corundum-type In2O3 (R-3c), (0001) surface, 9.8 Å film; r2SCAN meta-GGA; surface energy γ 1.36 J m-2
tetragonal hafnia (HfO<sub>2</sub>) (#137), (100)-oriented surface, film thickness 5.4 Å; DFT (PBEsol); surface energy γ 1.91 J m-2
Co3Pd (Imm2), (100) surface, 3.9 Å film; MEAM (force field); surface energy γ 2.15 J m-2
Cr3NiSb4 (P-3m1), (10-10) surface, 6.8 Å film; DFT (PBEsol); surface energy γ 1.09 J m-2
GaAlAsSb (R3m), (11-20) surface, 4.2 Å film; PET-OMAD-S (machine-learned potential); surface energy γ 0.50 J m-2
Ga5As4Sb (R3m), (11-20) surface, 4.1 Å film; r2SCAN meta-GGA (remark: doubtful: it includes the strain energy of another functional's geometry); surface energy γ 0.51 J m-2
trigonal PtZnSn<sub>2</sub> (#164), (10-10)-oriented surface, film thickness 7.6 Å; PET-OMAD-S (machine-learned potential); surface energy γ 0.82 J m-2
Ti<sub>2</sub>AlN MAX phase, (11-20)-oriented surface, film thickness 5.9 Å; DFT (PBEsol); surface energy γ 2.47 J m-2
rhombohedral Sn<sub>5</sub>C<sub>4</sub>Ge (#160), (11-20)-oriented surface, film thickness 7.5 Å; BLYP (remark: doubtful: it includes the strain energy of another functional's geometry); surface energy γ 0.76 J m-2
ZrSe2 (P21/c), (100) surface, 6.4 Å film; DFT (PBEsol); surface energy γ 0.14 J m-2
orthorhombic WMo<sub>2</sub> (#69), (001)-oriented surface, film thickness 20.2 Å; DFT (PBEsol); surface energy γ 3.17 J m-2
BaSnS2 (P21/c), (010) surface, 6.2 Å film; SevenNet-0 (machine-learned potential); surface energy γ 0.13 J m-2
tetragonal TiHfCN (#123), (110)-oriented surface, film thickness 6.7 Å; DFT (PBE); surface energy γ 1.51 J m-2
monoclinic Ga<sub>2</sub>AlNP<sub>2</sub> (#8), (010)-oriented surface, film thickness 3.7 Å; PET-MAD-S 1.6 (machine-learned potential); surface energy γ 0.66 J m-2
akimotoite (magnesium metasilicate), (0001)-oriented surface, film thickness 18.3 Å; PBE+D3(BJ) (remark: doubtful: it includes the strain energy of another functional's geometry); surface energy γ 1.50 J m-2
B20 nickel monosilicide (#198), (001)-oriented surface, film thickness 4.5 Å; PW91 (remark: doubtful: it includes the strain energy of another functional's geometry); surface energy γ 1.07 J m-2
rhombohedral Zr<sub>3</sub>N<sub>2</sub> (#167), (0001)-oriented surface, film thickness 10.5 Å; DFT (PBE); surface energy γ 2.35 J m-2
orthorhombic ZrNiGe<sub>2</sub> (#31), (100)-oriented surface, film thickness 7.9 Å; DFT (PBE); surface energy γ 1.22 J m-2
orthorhombic TaVO<sub>4</sub> (#65), (010)-oriented surface, film thickness 10.1 Å; PET-OMat-S (machine-learned potential); surface energy γ 0.57 J m-2
B20 PtAl (#198), (001)-oriented surface, film thickness 4.9 Å; DFT (PBE); surface energy γ 1.35 J m-2
trigonal MgZnSe<sub>2</sub> (#156), (11-20)-oriented surface, film thickness 4.1 Å; DFT-LDA (remark: doubtful: it includes the strain energy of another functional's geometry); surface energy γ 0.44 J m-2
ferroelectric lithium tantalate, (11-20)-oriented surface, film thickness 10.3 Å; DFT (PBE) (remark: doubtful: it includes the strain energy of another functional's geometry); surface energy γ 1.14 J m-2
ε-Cu3Sn (Pmmn), (100) surface, 6.4 Å film; MACE-MPA-0 (machine-learned potential); surface energy γ 0.79 J m-2
Ru2PtNi (Pmmm), (110) surface, 4.3 Å film; optB86b-vdW (remark: doubtful: it includes the strain energy of another functional's geometry); surface energy γ 2.27 J m-2
trigonal Cd<sub>3</sub>S<sub>2</sub>Te (#164), (11-20)-oriented surface, film thickness 6.0 Å; DFT (PBE); surface energy γ 0.51 J m-2
cubic IrInBi (#216), (110)-oriented surface, film thickness 11.4 Å; PET-OMAD-S (machine-learned potential); surface energy γ 0.83 J m-2
h-TiAl<sub>2</sub>, (010)-oriented surface, film thickness 12.2 Å; LDA (VWN) (remark: doubtful: it includes the strain energy of another functional's geometry); surface energy γ 1.82 J m-2
monoclinic MnFe<sub>5</sub> (#12), (100)-oriented surface, film thickness 13.6 Å; MEAM (force field); surface energy γ 2.28 J m-2
orthorhombic SnGeO<sub>4</sub> (#65), (010)-oriented surface, film thickness 10.0 Å; SCAN (remark: doubtful: it includes the strain energy of another functional's geometry); surface energy γ 1.40 J m-2
TaNbC (P3m1), (11-20) surface, 6.2 Å film; rev-vdW-DF2 (remark: doubtful: it includes the strain energy of another functional's geometry); surface energy γ 3.67 J m-2
tetragonal Y<sub>3</sub>Au<sub>2</sub> (#127), (100)-oriented surface, film thickness 8.0 Å; r2SCAN meta-GGA (remark: doubtful: it includes the strain energy of another functional's geometry); surface energy γ 1.28 J m-2
tetragonal Fe<sub>2</sub>Mn (#139), (001)-oriented surface, film thickness 5.3 Å; DFT (PBEsol) (remark: doubtful); surface energy γ 3.20 J m-2